Simulation summary

compound; case; theory; remark; result
aqueous cleavage of the Si-Si bond of SiH-Si at a corner of a ten-atom cage cut from silicon and capped with H, as on a (111) face (a cluster model of silicon) by F⁻; 3 further explicit waters, etchant at 1 mol/L, associative path; r²SCAN-D4/SMD//B3LYP-D4; "this method missed its lab check; no saddle was found, so a constrained structure stands in for it"; "Gibbs energy of the second transition state relative to the separated reactants (Si-Si breaks, 25 °C) 109.5 kJ/mol; Gibbs energy of the third transition state relative to the separated reactants (Si-O forms, 25 °C) 110.3 kJ/mol"
the aqueous oxidation of the Si-C bond of Si(OH)3-CH3 (a cluster model of a low-k organosilicate) by H2O2 with F⁻; 3 further explicit waters, etchant at 1 mol/L, its parts already together, multistep oxidation; ωB97M-V/C-PCM//B3LYP-D4; "this method missed its lab check; probably too high, as this functional overestimates saddles with a long O-O bond"; Gibbs energy of the second transition state relative to the separated reactants (C-O forms, Si-C breaks, O-O breaks and H transfer, 25 °C) 156.3 kJ/mol
Si cluster model Si(SiH₃)(OH)₂-H undergoing Si-H oxidation by peroxyacetic acid in water; 3 further explicit waters, etchant at 1 mol/L, multistep oxidation; ωB97M-V/SMD//B3LYP-D4; "this method missed its lab check; in ωB97M-V/SMD it lies below a neighboring minimum, so is no barrier from that side"; Gibbs energy of the second transition state relative to the separated reactants (H transfer, 25 °C) 49.6 kJ/mol
the aqueous cleavage of the Ge-H bond of Ge(GeH3)2(OH)-H (a cluster model of germanium) by OH⁻; 3 further explicit waters, etchant at 1 mol/L, associative path; ωB97M-V/C-PCM//B3LYP-D4; "this method missed its lab check; no saddle was found, so a constrained structure stands in for it"; Gibbs energy of the second transition state relative to the separated reactants (Ge-H breaks, 25 °C) 93.9 kJ/mol
the aqueous cleavage of the Si-As bond of SiH2(OH)-AsH2 (a cluster model of arsenic-doped silicon) by OH⁻; 3 further explicit waters, etchant at 1 mol/L, associative path; ωB97M-V/C-PCM//B3LYP-D4; "this method missed its lab check; in ωB97M-V/SMD it lies below a neighboring minimum, so is no barrier from that side"; Gibbs energy of the second transition state relative to the separated reactants (Si-As breaks, 25 °C) -20.4 kJ/mol
wet-etch step in which aqueous F⁻ breaks the Si-Ge bond of the SiGe cluster model SiH₃-GeH₃; 3 further explicit waters, etchant at 1 mol/L, associative path; r²SCAN-D4/SMD//B3LYP-D4; "this method missed its lab check; no saddle was found, so a constrained structure stands in for it; in ωB97M-V/SMD it lies below a neighboring minimum, so is no barrier from that side"; Gibbs energy of the second transition state relative to the separated reactants (Si-Ge breaks, 25 °C) 62.0 kJ/mol
the aqueous cleavage of the Si-O bond of SiF3-OSi(OH)3 (a cluster model of SiO2) by water (helped by H2PO4⁻); 3 further explicit waters, etchant at 1 mol/L, associative path; r²SCAN-D4/SMD//B3LYP-D4; "this method missed its lab check; in ωB97M-V/SMD it lies below a neighboring minimum, so is no barrier from that side"; "Gibbs energy of the second transition state relative to the separated reactants (H transfer, 25 °C) -21.4 kJ/mol; Gibbs energy of the third transition state relative to the separated reactants (H transfer, 25 °C) 7.6 kJ/mol"
the aqueous cleavage of the Hf-N bond of Hf(OH)3-NHHf(OH)3 (a cluster model of the oxidised surface of a nitride of Hf) by H3PO4; 3 further explicit waters, etchant at 1 mol/L, a path on which the metal first binds the new group; ωB97M-V/C-PCM//B3LYP-D4; "this method missed its lab check; no saddle was found, so a constrained structure stands in for it; includes the metal's uptake of water; the metal may hold too few waters; forms with a further bridge, which can be much lower, were left out"; Gibbs energy of the second transition state relative to the separated reactants (Hf-N breaks, 25 °C) -141.4 kJ/mol
wet-etch step in which aqueous F⁻ breaks the V-O bond of the V₂O₅ cluster model VO(OH)₂-OVO(OH)₂; 3 further explicit waters, etchant at 1 mol/L, a path on which the metal first binds the new group; LC-ωPBE-D3(BJ)/SMD//B3LYP-D4; "this method missed its lab check; in ωB97M-V/SMD it lies below a neighboring minimum, so is no barrier from that side; includes the metal's uptake of water; the metal may hold too few waters; forms with a further bridge, which can be much lower, were left out"; Gibbs energy of the second transition state relative to the separated reactants (2 H transfers, 25 °C) 1.7 kJ/mol
aqueous InF₂(H₂O)-OIn(OH)₂(H₂O) + HF + H₃O⁺ reaction (In–O cleavage, In₂O₃ cluster model); 3 further explicit waters, etchant at 1 mol/L, its parts already together, a path on which the metal first binds the new group; LC-ωPBE-D3(BJ)/SMD//B3LYP-D4; "this method missed its lab check; in ωB97M-V/SMD it lies below a neighboring minimum, so is no barrier from that side; includes the metal's uptake of water; the metal may hold too few waters; forms with a further bridge, which can be much lower, were left out"; Gibbs energy of the second transition state relative to the separated reactants (In-O breaks, 25 °C) -88.3 kJ/mol
Ga–P bond scission in Ga(OH)₂(H₂O)-PH₂, a molecular model of GaP, via acidic hydrolysis with H₃O⁺ in water; 2 further explicit waters, etchant at 1 mol/L, hydrolysis; ωB97M-V/SMD//B3LYP-D4; "this method missed its lab check; in ωB97M-V/SMD it lies below a neighboring minimum, so is no barrier from that side; the vibrations don't confirm a saddle; includes the metal's uptake of water; the metal may hold too few waters"; Gibbs energy of the second transition state relative to the separated reactants (Ga-P breaks, 25 °C) -12.7 kJ/mol
Si–O bond scission in Si(OH)₃-OSi(OH)₃, a molecular model of SiO₂, via acidic hydrolysis with H₃O⁺ in water; 4 further explicit waters, etchant at 1 mol/L, associative path; PBE0-D3(BJ)/SMD//B3LYP-D4; "this method missed its lab check; in ωB97M-V/SMD it lies below a neighboring minimum, so is no barrier from that side; probably too high, as the hydronium must stay beside the bond"; Gibbs energy of the second transition state relative to the separated reactants (H transfer, 25 °C) 71.7 kJ/mol